reaction [Ru(H2PO4)2(H2O)4]⁺(aq) ⇌ [Ru(H2PO4)2(OH)(H2O)3](aq) + H⁺(aq), ligand, in any protonation state: phosphate by LC-ωPBE-D3(BJ)/SMD//B3LYP-D4 with no outer waters and a literature proton hydration energy (remark: the same calculation in ωB97M-V/SMD missed its lab check; the method's mean absolute error on like measurements is 4.1 log units) => pKa (25 °C) 2.4
the aqueous equilibrium [Mn(C5H7O2)(H2O)4]⁺ ⇌ [Mn(C5H7O2)(OH)(H2O)3] + H⁺, ligand, in any protonation state: acetylacetonate by r²SCAN-D4/SMD//B3LYP-D4 with 12 explicit outer waters (remark: the same calculation in ωB97M-V/SMD missed its lab check; the method's mean absolute error on like measurements is 2.6 log units) => pKa (25 °C) 7.2